First-principles data

## tetragonal HfZrAuZn (P4mm)
WC results
density of states within about 0.2 eV of the Fermi level: 0.905 states/eV per atom
mean Fermi velocity: 2.541 10⁵ m/s

## GaAl5P5As (Cm), -1% biaxial strain in the (001) plane
DFT (r2SCAN) results
static dielectric constant: 9.9